DFT results

Crystal & Case & Method & Remark & Result \\
\hline
Al vacancy hopping along the symmetric Σ3 (112)[1-10] tilt boundary in CsCl-structure RhAl & - & RPBE & not checked against measurements & defect segregation energy with respect to bulk RhAl (negative = bound) 0.20 eV \\
cluster of 3 Al atoms on α-cristobalite SiO$_{2}$(101) with 4.9 surface F per nm² & unreacted adsorbed state & r2SCAN+rVV10 & this method missed its lab check; rests on an intact structure that is metastable against reacting with the surface & energy of the heaped or upright form less the flat-lying form 0.12 eV \\
freestanding Hf$_{0.5}$Zr$_{0.5}$O$_{2}$ membrane with (101) faces and 8 cation layers, derived from the polar oIII polymorph (Pca2_1) & polarization along the c axis, alternating Hf/Zr layers, per 37 Å² surface cell: 3 adsorbed H$_{2}$O per side, 1 H⁺ moved from the positive to the negative side & one-shot HSE06 on r2SCAN+rVV10 orbitals and geometries & not checked against measurements; some molecules are loosely bound and turn easily; sensitive to the arrangement of H; the k-mesh can miss a band edge & χ (bulk CBM, P⁺ surface) 0.54 eV; electron affinity from the bulk CBM at the negative polar surface 0.96 eV \\
gaseous SiBrI & name: bromoiodosilylene & ωB97X-D3(BJ) & - & harmonic frequency 1 of 3 (lowest to highest) 110 cm^-1; harmonic frequency 2 of 3 (lowest to highest) 376 cm^-1; harmonic frequency 3 of 3 (lowest to highest) 423 cm^-1 \\
non-crystalline In–Ga–Zn oxide with [In]:[Ga]:[Zn] = 3:1:1 & In atom (bonded to 5 O; 2.78 Å from the defect) at interstitial H (charge +1; as a hydroxyl; nearest metals In at 2.5 Å, Ga at 2.6 Å, In at 2.7 Å, In at 2.7 Å and In at 2.8 Å) & LAK on r2SCAN geometries & such values missed their lab check, which had only other elements; a learned potential made the glass & C_Q(¹¹⁵In) -329 MHz \\
Gd/Nb co-substituted HfO$_{2}$ (monoclinic, P21/c) with cation fractions of 3.12% and 3.12%, respectively & cell and ions relaxed to zero stress, single Hf$_{30}$GdNbO$_{64}$ SQS cell & r2SCAN meta-GGA & not checked against measurements & total energy relative to the ferroelectric orthorhombic phase (Pca21) -55.9 meV per formula unit \\
hydroxylated m-ZrO$_{2}$(-111) with 4.5 × 10¹⁴ bridging OH/cm² & reaction O-[C3H9Si]* + Zr(NMe2)4 → O-Zr(NMe2)3* + [C3H9Si]NMe2 (Zr(NMe2)4 = tetrakis(dimethylamido)zirconium) at a full inhibitor layer of (dimethylamino)trimethylsilane (bound by SiMe3(NMe2) + H* → SiC3H9* + C2H7N; 3.0 per nm²), less one molecule per cell,, 10 Pa gas pressure, 1.33 nm² cell & transition-state theory on ωB97M-V//r2SCAN+rVV10 & not checked against measurements; from a constrained structure, not a true saddle; the top may be a constrained point on the way into the layer; with estimated vibrations & log k (base 10, k in s⁻¹) for the surface reaction from the adsorbed state at 250 °C -3.1 \\
H at the Σ3 (111)[1-10] symmetric tilt grain boundary in bcc W & one solute atom per 0.70 nm² & RPBE & the same calculation in r2SCAN missed its lab check & solute trapping energy at the most stable trap site relative to an interstitial site in bulk W, negative if trapped -1.11 eV \\